Calculated properties

formula, symmetry, system, method, formation energy per atom [eV atom⁻¹], experimental value
Cu2BeSnS4, I-42m, -, r2SCAN, -0.61, -
Mg5O4(OH)2, P-3m1, -, r2SCAN+rVV10, -2.58, -
Lu2MnTiO6, P2_1/c, -, HSE06, -3.19, -
Bi14CrO24, P1, -, HSE06, -1.18, -
MnFe2B4, Immm, -, PBEsol, -0.40, -
vanadium dioxide(B), C2/m, -, HSE06, -2.59, VO2 (P21/c): formation enthalpy = -717.6 kJ/mol (298.15 K)
Y2O2S (yttrium oxysulfide), I4/mmm, -, r2SCAN, -3.37, -
Ti3Pd2, P4/mmm, -, r2SCAN, -0.44, -
NaFeAlH6, P312, -, r2SCAN, -0.20, -
K2LiFeO3, Cmme, -, r2SCAN, -1.73, -
Sc2CoGe2, C2/m, -, r2SCAN, -0.76, -
ScTi2N, Cmmm, -, r2SCAN, -1.02, -
YAgTe2, P-42_1m, -, r2SCAN, -1.09, -
ordered HgTe0.2S0.8, P3m1, -, r2SCAN+rVV10, -0.16, -
Lu2Se2S, Fddd, -, r2SCAN+rVV10, -2.17, -
V3AsTe3, P6_3/m, -, r2SCAN+rVV10, -0.56, -
NaMgAs, P4/nmm, -, r2SCAN+rVV10, -0.78, -
Nb2Cr2C3, C2/m, -, PBEsol, -0.45, -
Sc6Sb5Se, C2/m, -, r2SCAN, -1.24, -
KAgF4 (potassium tetrafluoroargentate(III)), I4/mcm, -, r2SCAN, -1.93, -
Y2Ni2In, P4/mbm, -, r2SCAN+rVV10, -0.50, -
CoSn3, Cmce, no spin, r2SCAN+rVV10, 0.04, -
Bi2FeGaO6, P1, -, r2SCAN+U, -1.64, -
ordered Mg0.5Cd0.5O, Pna2_1, -, r2SCAN, -2.02, -
ZrMn4Ni15, P4/mmm, -, r2SCAN, -0.23, -
CsCl-type TiBe, -, -, r2SCAN, -0.16, -
TaNi2Te3, P2_1/m, -, r2SCAN+rVV10, -0.38, -
Ta2MnFe3, P63/mmc, -, r2SCAN, -0.08, -
ScFe2Si2, Pbcm, -, r2SCAN, -0.57, -
DyPdIn, P-62m, -, r2SCAN, -0.91, -
Ti3SnC2 MAX phase, P6_3/mmc, -, r2SCAN, -0.89, -
Gd6NiTe2, P-62m, -, PBEsol, -0.76, -